Crystal  Symmetry  Method  Near-Fermi-level density of states (DOS, window half-width ≈ 0.2 eV) [states/eV per atom]  Direction-averaged ωp [eV]  Unscreened plasma energy in the basal plane [eV]  Free-carrier plasma energy in the c direction [eV]  Direction-averaged resistivity scaling figure of merit (ρ0λ) [10⁻¹⁶ Ω m²]  ρλ figure of merit for basal-plane transport [10⁻¹⁶ Ω m²]
AgCu2Al3  P-3m1  DFT-PBEsol  0.342  6.938  6.897  7.021  9.434  9.532